Computed values

* InSc2BN4 (Cm), (010) surface, 3.4 Å film: HSEsol (remark: doubtful: the cells may differ in a second way, such as a distortion that only some of them made, so their differences needn't come from the stated change) electron affinity χ 3.1 eV
* Rb2ClBr(110) slab (P4/mmm, #123), 11.6 Å thick: PW91 electron affinity χ 1.6 eV